Compound & Case & Functional & Remark & Result \\
\hline
amorphous form of AlOF & reaction AlI2* + F* → Al vacancy + AlFI2(g) at a top Al atom (originally bonded to 4 F and 2 O), after surface restructuring, in a cell of 1.39 nm² & HSE06-D3(BJ)//r²SCAN+rVV10 & not checked against measurements; a state may be metastable; one site of one small amorphous model & desorption energy (E$_{des}$) of the etch product 5.19 eV \\
N DB with two Ga back bonds and one Al back bond near the SiO$_2$/Al$_{0.25}$Ga$_{0.75}$N interfaces on the polar faces & 0.8 Å into the Al0.25Ga0.75N from interface 2, the N face, (000-1), of Al0.25Ga0.75N against SiO2, total charge 0, reaction: N• + H2 → N-H + H & HISS & one path at one site in one model; the start is hardly a minimum; the reactants have a lower arrangement; not checked against measurements & E$_a$ (forward) 0.04 eV; ΔE$_{rxn}$ -0.73 eV \\
vitreous SiO$_2$ & one H2 molecule, transition state with closest guest–host pair H···O at 2.39 Å, in one cell's bottleneck, bounded by a ring of 9 Si plus 9 O and centred 2.6 Å from the nearest atom of the glass without the guest & r²SCAN+rVV10 & a learned potential made the glass; one of the path's saddles is unconfirmed, so the barrier may be too low & sum of the net Bader charges of the molecule's atoms 0.00 e; guest molecule bond length 0.743 Å; greatest distance moved by any atom of the glass 0.10 Å; strain energy stored in the glass 0.01 eV \\
amorphous InGaZnO$_4$ quenched at 3 K/ps & O atom (bonded to 2 In and 1 Zn; 3.14 Å from the defect) at an O vacancy holding one H (charge +1; as H on metal; the missing O was bonded to 3 Ga; nearest metals Ga at 1.6 Å, Ga at 2.1 Å, Ga at 2.7 Å, Ga at 2.8 Å and In at 3.3 Å) & LAK on r²SCAN geometries & such values missed their lab check; a learned potential made the glass; includes a lasting rearrangement of the glass & NQCC C_Q for ¹⁷O 4.11 MHz \\
Si(NH$_2$)$_2$F-NHSiH$_3$ + H$_3$PO$_4$ reaction in water (Si–N bond breaking, silicon nitride cluster model) & 4 extra explicit H2O, [etchant] = 1 M, associative pathway & ωB97M-V/C-PCM//B3LYP-D4 & this method missed its lab check; the change with temperature is unreliable; probably overstates the barrier, as another protonated group would leave first; ωB97M-V's Si-N barriers are far below those from measured etch rates & per-bond log10 TST rate (rate in s⁻¹) for 1 M etchant at T = 80 °C 7.0; per-bond log10 TST rate (rate in s⁻¹) for 1 M etchant at T = 160 °C 7.6 \\
gaseous ScH & name: scandium monohydride & binary-encounter-Bethe (BEB) theory on Hartree-Fock orbitals with an ωB97M-V threshold & not checked against measurements; its ionization threshold is unsure; Hartree-Fock's electronic state may differ from DFT's; a ground state's spin is unsure; spin-contaminated & Maxwell-averaged electron ionisation rate coefficient ⟨σv⟩ at T$_e$ = 2 eV 1.8e-15 m³/s; Maxwell-averaged electron ionisation rate coefficient ⟨σv⟩ at T$_e$ = 3 eV 7.2e-15 m³/s; Maxwell-averaged electron ionisation rate coefficient ⟨σv⟩ at T$_e$ = 5 eV 2.5e-14 m³/s; Maxwell-averaged electron ionisation rate coefficient ⟨σv⟩ at T$_e$ = 10 eV 7.3e-14 m³/s \\
SiBr$_2$I* dissociation into SiBr$_2$* and I* on the Si-terminated C49-TiSi$_2$(021) surface (a < c < b) & - & harmonic transition-state theory on optB88-vdW//rev-vdW-DF2 & the same calculation in rev-vdW-DF2 missed its lab check on barriers; the surface itself rearranges; a bond is so stretched that an adsorbate may be little more than its pieces; a lower path, on which other bonds change too, may exist; the barrier may be far too high, as the path may not begin at the reactant's lowest pose & log10 of the forward rate constant in s⁻¹ at 200 °C 8.5; log10 of the forward rate constant in s⁻¹ at 300 °C 9.3; log10 of the forward rate constant in s⁻¹ at 400 °C 9.9 \\
the aqueous cleavage of the Si-N bond of SiF3-NHSiH3 (a cluster model of silicon nitride) by two HF & 3 further explicit waters, etchant at 1 mol/L, its parts already together, associative path & ωB97M-V/SMD//B3LYP-D4 & this method missed its lab check & ΔE$_{elec}$ of the adduct intermediate Int3 vs. separated reactants -151.7 kJ mol⁻¹; electronic energy of the product complex relative to the isolated reactants -144.4 kJ mol⁻¹ \\